When an In atom (bonded to 6 O; 3.46 Å from the defect) at an O vacancy (charge +2; the missing O was bonded to 3 In; nearest metals In at 2.4 Å, In at 2.5 Å, Zn at 2.8 Å, In at 3.2 Å and In at 3.4 Å) in amorphous In-Zn oxide (In:Zn = 2:1) is calculated with r2SCAN (remark: such values missed their lab check, which had only other elements; a learned potential made the glass), the ¹¹⁵In NQCC (C_Q) is -146 MHz and the asymmetry parameter η of the electric field gradient tensor is 0.72. We ran CCSD(T)//ωB97X-D3(BJ) on the gas-phase dissociative ionization e⁻ + GaF3(NCMe) → GaF2(NCMe) + F⁺ + 2 e⁻ (NCMe: acetonitrile) (remark: not checked against measurements) and found that its thermochemical threshold at 0 K is 23.09 eV. We ran r2SCAN on an O atom (bonded to 3 Ga; 2.81 Å from the defect) at interstitial H (charge -1; as a hydroxyl; nearest metals In at 2.4 Å, Ga at 2.6 Å, In at 2.8 Å, Ga at 3.1 Å and Ga at 3.3 Å) in amorphous In-Ga oxide (In:Ga = 1:1) (remark: not checked against measurements; a learned potential made the glass; metals trap two of the electrons, and in HSE06 such forms are almost never as stable as charge +1; without the cell's charged background, about 0.2 eV higher per unit of positive charge; with the core hole its sign may differ) and found that its initial-state O 1s binding energy relative to the average for oxygen in the defect-free film is -0.42 eV and its initial-state O 1s core-level binding energy shift relative to the same atom in the defect-free structure is 0.07 eV. When the decomposition of the NiN adsorbate to Ni and N adatoms on aluminum-terminated NiAl(100) is calculated with harmonic transition-state theory on optB88-vdW//rev-vdW-DF2 (remark: the same calculation in rev-vdW-DF2 missed its lab check on barriers), the log10 k$_{fwd}$ (s⁻¹) at 200 °C is 10.7, the log10 k$_{fwd}$ (s⁻¹) at 300 °C is 11.0, the log10 k$_{fwd}$ (s⁻¹) at 400 °C is 11.3 and the log10 of the backward rate constant in site⁻¹ s⁻¹ at 300 °C and unit coverages is 2.3. We ran HSE06 on interstitial H near the interface of SiO2 on Si(001) under 1.5% biaxial tension (1.2 Å into the amorphous SiO2 from interface 1, bonded to 1 Si at charge +1, bonded to 1 H at charge -1) (remark: one site in one model; shallow levels aren't counted; includes a wider rearrangement of the stack) and found that its defect charge stable across the Si bandgap is 1 e. When the Ti–vacancy complex (TiSi–VSi) in 4H-CSi (lowest-energy structure taken separately for each charge) is calculated with r2SCAN (remark: not checked against measurements), the lowest diagonal component of the elastic dipole tensor in its principal axes, for charge state -3 and a Fermi level at the valence band edge (positive if it swells the crystal) is 8.6 eV, the intermediate principal value of the elastic dipole tensor (positive = expansive) for charge state -3, Fermi level at the VBM is 12.5 eV and the most positive principal value of the elastic dipole tensor for charge state -3, Fermi level pinned at the VBM (positive for an expansive defect) is 14.5 eV. When Cu on the Si site at the Σ3 (112)[1-10] symmetric tilt GB in CaF₂-type CoSi$_{2}$ (segregant areal density 0.96 nm^-2) is calculated with PBEsol (remark: not checked against measurements), the E$_{seg}$ at the most stable site vs. the same site type in bulk CoSi$_{2}$ (negative if bound) is -1.13 eV. We ran r2SCAN on an O atom (bonded to 4 In; 2.87 Å from the defect) at an O vacancy with one H 2.5 Å away (charge -1; as H on metal; the missing O was bonded to 2 In and 1 Ga; the metals nearest to the vacant site are In at 1.4 Å, Ga at 1.6 Å, In at 2.2 Å, In at 3.2 Å and In at 3.5 Å) in amorphous In-Ga-Zn oxide (In:Ga:Zn = 10:1:1) (remark: not checked against measurements; a learned potential made the glass; metals trap two of the electrons, and in HSE06 such forms are almost never as stable as charge +1; without the cell's charged background, about 0.2 eV higher per unit of positive charge; with the core hole its sign may differ) and found that its initial-state O 1s binding energy relative to the average for oxygen in the defect-free film is 0.20 eV and its initial-state O 1s core-level binding energy shift relative to the same atom in the defect-free structure is -0.06 eV. We ran RPBE//r2SCAN+rVV10 on the etch step (*Si)SiCl3 → *SiCl + SiCl2(g) (SiCl2 leaving; once the site has reacted with 2 HCl) on Cl-covered Si$_{0.5}$Ge$_{0.5}$(100) surface (2×1, 1 Cl on each dimer atom) (Si centre, initial d(Si–Cl) = 2.04, 2.04, 2.04 Å, d(Si–Si) = 2.38 Å, breaking the bonds initially 2.04 and 2.38 Å long, 1.22 nm² cell) (remark: not checked against measurements; includes the strain of a crowded layer; may include the relief of strain in an etched pit; one random arrangement of the alloy) and found that its reaction energy to the pre-desorption adsorbed state is 0.46 eV. When acid hydrolysis of the Si-C bond of SiF$_{3}$-CH$_{2}$NH$_{2}$ by H$_{3}$O⁺ in water (cluster model of an as-deposited or plasma-treated low-k film) (3 added explicit waters, c(etchant) = 1 mol/L, along the associative path) is calculated with ωB97M-V/SMD//B3LYP-D4 (remark: this method missed its lab check), the overall free-energy barrier ΔG‡ (25 °C, largest climb from the reactants or any earlier minimum, even an off-pathway one) is 124.5 kJ mol⁻¹, the log₁₀(k$_{TST}$/s⁻¹) per bond (25 °C, [etchant] = 1 M) is -9.0 and the per-bond log_10(k$_{TST}$/L mol⁻¹ s⁻¹) at 25 °C in the dilute limit is -2.0. When the gas-phase ion-pair formation e⁻ + HfCp(NMe2) → Hf(NMe2)⁺ + Cp⁻ + e⁻ is calculated with CCSD(T)//ωB97X-D3(BJ) (remark: not checked against measurements; spin-contaminated), the thermochemical threshold at 0 K is 8.29 eV. When CH$_{3}$CH$_{2}$OH* → CH$_{3}$CH$_{2}$O* + H* on Ir(111) at a MeCp precoverage of 1.9 nm⁻² (1.61 nm² of surface per periodic cell) is calculated with RPBE//rev-vdW-DF2 (remark: it binds differently on the clean surface; the clean surface's cell may differ in width), the transition-state energy relative to that on the clean surface, both referenced to the gas phase is 0.26 eV. We ran transition-state theory on PBEsol with r2SCAN+rVV10's prefactor on an isolated Mg adatom on Cu(110) (remark: the same calculation in r2SCAN+rVV10 missed its lab check on barriers; only a scale, as the barrier is under 3 kT) and found that its hopping rate per path in the easiest direction at 400 °C is 2.6e+11 s⁻¹. When the C–Hf complex (CO–HfAl) in alpha-Al$_{2}$O$_{3}$ (charge 0, spin 1/2, about C1 symmetry, nucleus: O with 3 Al at 1.84 to 1.99 Å and 1 Hf at 2.06 Å, 4.05 Å from the atom with the most spin) is calculated with HSE06, the atomic p spin population ρ$_{p}$ (PAW sphere) is 0.020 electrons. We ran rev-vdW-DF2 on CH$_{2}$OH adsorbed on Mo(110) already carrying 8.9 Cl adatoms per square nanometre (1.12 nm² of surface per periodic cell) (remark: the layer rearranges into a higher form than its reference, and a lower one may exist) and found that its net charge of the adsorbed species by Bader analysis is -0.36 e, its Δφ on adsorption is -0.16 eV and its highest harmonic vibrational frequency of the adsorbate is 3367 cm-1. We ran r2SCAN ΔSCF on r2SCAN+rVV10 geometries on a surface O atom (bonded to H and 2 Ti; 1.3 Å below the adsorbate-free surface's top heavy atom) beside intact adsorbed SiCl4 on hydroxylated anatase TiO$_{2}$(001) surface (4.7 terminal OH/nm²) (surface coverage 0.78 nm⁻²) (remark: its lab check passed, but had no case like this; the real surface's full reconstruction is left out) and found that its O 1s binding energy (referenced to the vacuum level of the adsorbate-free surface, calibrated to one measured line) is 537.00 eV, its oxygen 1s core-electron binding energy shift (ΔCEBE) from the same level in the substrate is 1.35 eV, its initial-state contribution to the O 1s core-level shift relative to the substrate peak is 0.31 eV and its O 1s core-level shift from the substrate line (final-state part only) is 1.04 eV.